Computed values

optB86b-vdW predicts that 1L-GaS on polar 1L-Ga2Te3 (α-In2Se3 type) (2×2/√3×√3 stacking, 30° rotation, mismatch taken up by the polar layer, its sixfold-coordinated side facing GaS and its dipole pointing away) (remark: not checked against measurements) has a conduction band offset of GaS relative to the polar layer of 1.161 eV and an E_CBM(GaS) − E_vac(below the polar layer) of -3.219 eV.